Within r²SCAN+U, AcVO4 (I41/amd) is found to have a density of 5.79 g/cc and a formation energy with respect to competing phases of -241 meV per atom.
Within r²SCAN, CdAl2O(BO3)2 (R32) is found to have a density of 3.25 g/cc, a formation energy with respect to competing phases of 24 meV per atom and a cohesive energy of the solid of 6.05 eV per atom.
In the lab, Li2SO4 (P21/c) shows a density of 2.21 g/cm³ (288 K). beta-lithium sulphate was studied in r²SCAN, where its density equals 2.24 g/cc, its formation energy with respect to competing phases equals -142 meV per atom and its cohesive energy of the solid equals 4.54 eV per atom.
Within r²SCAN, YCu (Pm-3m) is found to have a density of 6.10 g/cc, a cohesive energy of the solid of 4.23 eV per atom and a D(E_F) of 0.534 per eV per atom.
Within r²SCAN+U+rVV10, Fe₉O₁₀ (P1̄) is found to have a density of 5.60 g/cc and a formation energy with respect to competing phases of 35 meV per atom.
Sr3Al3N5 (P-1) was studied in r²SCAN, where its density equals 4.26 g/cc, its formation energy with respect to competing phases equals -3 meV per atom and its cohesive energy of the solid equals 4.94 eV per atom.
Mg2Mn3O7 (P-1) was studied in r²SCAN, where its density equals 4.27 g/cc, its formation energy with respect to competing phases equals 46 meV per atom and its cohesive energy of the solid equals 5.10 eV per atom.
Within r²SCAN, LaCo₄B (P6/mmm) is found to have a density of 8.20 g/cc, a formation energy with respect to competing phases of 96 meV per atom, a cohesive energy of the solid of 4.94 eV per atom and a D(E_F) of 0.56 per eV per atom.